1. Ca$_{4}$Mn$_{3}$AlO$_{10}$ [Pm]: r2SCAN+U effective density of valence states at 300 K 6.3e+19 per cm³, distance to the next valence band of its spin 0.12 eV, distance to the valence top of the other spin 0.12 eV
2. C$_{16}$H$_{16}$N$_{6}$ [P2$_{1}$/c]: r2SCAN+rVV10 volume 8.5 Å³/atom
3. Mg6Se5S [C2/m]: DFT-r2SCAN mean Bader charge (Mg) 1.69 e, mean Bader charge (Se) -1.69 e, mean Bader charge (S) -1.73 e
4. manganese disilicide [I4/mmm]: DFT-r2SCAN log moment slope with log volume 3.56, hydrostatic bulk modulus 171 GPa
5. CaAsSe$_{3}$ [P1]: DFT-HSE06 calculated band gap 1.67 eV
6. Ir$_{2}$WAl [P4/mmm]: DFT-r2SCAN mean Bader basin volume (Ir) 19.6 Å³, mean Bader basin volume (W) 13.1 Å³, mean Bader basin volume (Al) 4.2 Å³
7. Rb₃LuP₂ [Ibam]: r2SCAN+rVV10 volume 35.5 Å³/atom
8. K$_{4}$OF$_{2}$ [Pbam]: DFT-r2SCAN volume 20.6 Å³/atom